Computed values

crystal; system; theory; remark; harmonic vibrational wavenumber ν̃ [cm-1]
α-cristobalite SiO2(101) with 4.9 single silanols per nm²; "band of the N-C stretch of CH2 bonded to C and N (mixed with the N-C stretch of CH3 bonded to N; one mode per cell) at the reacting site before the step O-Hf(NEtMe)(OH)2* + H2O → O-Hf(OH)3* + HNEtMe (earlier: Hf(NEtMe)4 binds at O-H and loses NEtMe as HNEtMe, then H2O replaces the grafted group's NEtMe with OH, releasing HNEtMe (twice)), 1.6 nm² cell"; rev-vdW-DF2; such values missed their lab check in r2SCAN+rVV10; 1141